{"compound": "WMoTiSi3", "space_group": "Amm2", "method": "MACE-MPA-0 (machine-learned potential)", "lowest zone-centre optic mode frequency (negative when imaginary) [1/cm]": 97.49}